At the r²SCAN level, Mg8Ag2Ga (Immm) shows an energy of formation of -0.11 eV per atom.

At the r²SCAN+rVV10 level, Ba2HgNpS6 (P21/c) shows an energy of formation of -1.54 eV per atom.

According to r²SCAN, Cu2Au3Zn3 (P-62m) has an energy of formation of -0.14 eV per atom.

At the r²SCAN level, Hf2PdZn3 (Fmmm) shows an energy of formation of -0.38 eV per atom.

At the r²SCAN level, Ta4Rh5Zn (P4/mmm) shows an energy of formation of -0.51 eV per atom.

At the r²SCAN level, OsSi2 (C2/m) shows an energy of formation of -0.41 eV per atom. When OsSi2 (Cmce) is measured, the formation enthalpy is -24.6 kcal/mol (298 K).

According to r²SCAN, Mg8PdZn2 (C2/m) has an energy of formation of -0.17 eV per atom.

At the r²SCAN+rVV10 level, RbMnUTe3 (P21/m) shows an energy of formation of -1.03 eV per atom.

At the r²SCAN level, YZn3Ga2 (Immm) shows an energy of formation of -0.35 eV per atom.

At the r²SCAN level, ScTiBe2Si2 (P-3m1) shows an energy of formation of -0.58 eV per atom.

According to r²SCAN, Ti12PdZn3 (P4/mmm) has an energy of formation of -0.13 eV per atom.

At the r²SCAN level, EuPdSb (Pnma) shows an energy of formation of -1.07 eV per atom.

At the r²SCAN level, LiMgGaF6 (P42nm) shows an energy of formation of -3.30 eV per atom.

At the r²SCAN level, Ti2Pd3In2 (R-3m) shows an energy of formation of -0.49 eV per atom.

According to r²SCAN, CaMg3In7 (Cmcm) has an energy of formation of -0.16 eV per atom.

According to r²SCAN, LaAu6Zn6 (Immm) has an energy of formation of -0.40 eV per atom.

At the r²SCAN level, Mo2Fe21B6 (Fm-3m) shows an energy of formation of -0.12 eV per atom.

At the r²SCAN level, KAcCuO3 (C2/m) shows an energy of formation of -2.16 eV per atom.

According to r²SCAN+rVV10, InSn3Cl7 (C2/m) has an energy of formation of -1.10 eV per atom.

At the r²SCAN+rVV10 level, C18N2S2Br2F10 (P21/c) shows an energy of formation of -0.45 eV per atom.

According to r²SCAN+U, CsNaWF6 (P-31c) has an energy of formation of -2.92 eV per atom.

According to r²SCAN+U, SrNiF5 (C2/c) has an energy of formation of -2.90 eV per atom.

At the r²SCAN level, Sc3PdCu8 (P3m1) shows an energy of formation of -0.30 eV per atom.

At the r²SCAN level, CoIr (Pmma) shows an energy of formation of 0.04 eV per atom.

According to r²SCAN, K2NaNpO4 (P2/m) has an energy of formation of -2.50 eV per atom.

At the r²SCAN+rVV10 level, CsTmSiS4 (P212121) shows an energy of formation of -1.68 eV per atom.

According to r²SCAN, Ba4GaNb3O12 (Im-3m) has an energy of formation of -3.01 eV per atom.

According to r²SCAN, YScCS (P63mc) has an energy of formation of -1.49 eV per atom.

According to r²SCAN, K14In4O13 (P21/c) has an energy of formation of -1.54 eV per atom.

According to r²SCAN, CaMgZn2Al (I-4m2) has an energy of formation of -0.24 eV per atom.

According to r²SCAN, Mn6Sn2CN (P4/mmm) has an energy of formation of -0.23 eV per atom.

At the r²SCAN level, Ti12ZnSn3 (Pmmm) shows an energy of formation of -0.27 eV per atom.